DFT results

When C2NbV2 (space group R-3m) is calculated with phonons alone in r2SCAN, at 300 K, the r2SCAN electron mean free path at room temperature, including any spin-orbit correction is 6.7 nm and the resistivity due to electron-phonon scattering at room temperature is 17.08 micro-ohm cm.
When Rh2Ti (space group Pnma) is calculated with phonons alone in r2SCAN, at 300 K, the r2SCAN electron mean free path at room temperature, including any spin-orbit correction is 5.2 nm and the r2SCAN electron-phonon resistivity at room temperature, SOC-corrected where applicable is 69.20 micro-ohm cm.
When Ta2W (space group I4/mmm) is calculated with the Boltzmann equation for a metal (on r2SCAN's electron-phonon coupling, with PBEsol's spin-orbit correction), the r2SCAN electron mean free path at room temperature, including any spin-orbit correction is 6.7 nm, the r2SCAN electron-phonon resistivity at room temperature, SOC-corrected where applicable is 11.89 micro-ohm cm, the electrical resistivity of a square nanowire 8 nm wide at room temperature (r2SCAN, with any SOC correction) is 17.8 micro-ohm cm, the r2SCAN Drude scattering time τ of electrons at room temperature, including any SOC correction is 8.9 fs, the ρ_max/ρ_min over directions (r2SCAN, SOC-corrected where applicable) is 1.60 and the lowest principal value of ρe-ph at room temperature from r2SCAN with any correction for spin-orbit interaction is 10.40 micro-ohm cm.
When ε-CW2 is calculated with the Boltzmann equation for a metal (on r2SCAN's electron-phonon coupling, with PBEsol's spin-orbit correction), the r2SCAN electron mean free path at room temperature, including any spin-orbit correction is 2.0 nm, the r2SCAN electron-phonon resistivity at room temperature, SOC-corrected where applicable is 60.71 micro-ohm cm, the electrical resistivity of a square nanowire 8 nm wide at room temperature (r2SCAN, with any SOC correction) is 67.8 micro-ohm cm, the r2SCAN Drude scattering time τ of electrons at room temperature, including any SOC correction is 4.0 fs, the resistivity anisotropy ρ_max/ρ_min is 1.11 and the phonon-limited resistivity along the most conductive direction at room temperature is 56.72 micro-ohm cm.
We ran phonons alone in r2SCAN, at 300 K on Cu3GaSe4 (space group I-42m) and found that its r2SCAN electron mean free path at room temperature, including any spin-orbit correction is 6.4 nm and its r2SCAN electron-phonon resistivity at room temperature, SOC-corrected where applicable is 29.83 micro-ohm cm.
When NaIrO3 (space group Cmcm) is calculated with the Boltzmann equation for a metal (on r2SCAN's electron-phonon coupling, with PBEsol's spin-orbit correction), the r2SCAN electron mean free path at room temperature, including any spin-orbit correction is 3.3 nm, the resistivity due to electron-phonon scattering at room temperature is 74.61 micro-ohm cm, the electrical resistivity of a square nanowire 8 nm wide at room temperature (r2SCAN, with any SOC correction) is 44.7 micro-ohm cm, the r2SCAN Drude scattering time τ of electrons at room temperature, including any SOC correction is 12.4 fs, the ρ_max/ρ_min over directions (r2SCAN, SOC-corrected where applicable) is 114.91 and the lowest principal value of ρe-ph at room temperature from r2SCAN with any correction for spin-orbit interaction is 41.00 micro-ohm cm.
We ran phonons alone in r2SCAN, at 300 K on AlB2-type B2Zr and found that its r2SCAN electron mean free path at room temperature, including any spin-orbit correction is 47.2 nm and its r2SCAN electron-phonon resistivity at room temperature, SOC-corrected where applicable is 5.16 micro-ohm cm.
We ran the Boltzmann equation for a metal (on r2SCAN's electron-phonon coupling, with PBEsol's spin-orbit correction) on GeLaPt (space group I4_1md) and found that its r2SCAN electron mean free path at room temperature, including any spin-orbit correction is 2.2 nm, its resistivity due to electron-phonon scattering at room temperature is 116.64 micro-ohm cm, its electrical resistivity of a square nanowire 8 nm wide at room temperature (r2SCAN, with any SOC correction) is 124.1 micro-ohm cm, its r2SCAN Drude scattering time τ of electrons at room temperature, including any SOC correction is 4.7 fs, its ρ_max/ρ_min over directions (r2SCAN, SOC-corrected where applicable) is 1.08 and its lowest principal value of ρe-ph at room temperature from r2SCAN with any correction for spin-orbit interaction is 111.02 micro-ohm cm.